DFT results

1. interstitial H in amorphous InGaZnO4 (cooled at 3 K/ps), 168-atom sample no. 5: DD-PBE0 (remark: a learned potential made the glass; the activation energy is too high, to judge by measurements) long-range migration barrier from the lowest-energy site, charge state +1 1.16 eV